1. Bi2TeI (space group R-3m), tellurium-site chlorine (Cl_Te), 12.5% Cl substitution: r2SCAN+D3(BJ) unit cell dimension a 4.406 Å, unit-cell parameter c 54.42 Å, ⟨d_NN⟩ (dopant site, 3-fold coordination) 2.920 Å, relative change in mean atomic volume -0.482 %
2. α-SnO (space group P4/nmm), sheet, 2 layers: LDA cleavage energy E_cl 0.58 J m-2
3. Ti2NbN3 (space group I4/mmm), (001) surface, 6.4 Å film: r2SCAN+rVV10 E_vac − E_F 3.04 eV
4. LiScCoH5 (space group P4/nmm), neutral cobalt on the lithium site (Co_Li), 32-atom supercell: GGA-PBE (remark: doubtful) largest atomic spin magnetic moment 1.902 μB